First-principles data

| crystal | symmetry | functional | remark | energy of mixing ΔE_mix (reference states: Nb3Mo3PbGe and Nb3Mo3PbSi, both in space group R3) [meV/atom] |
|---|---|---|---|---|
| Nb6Mo6Pb2SiGe | No. 146 | r2SCAN+SOC | doubtful: it includes the strain energy of another functional's geometry | -0.825 |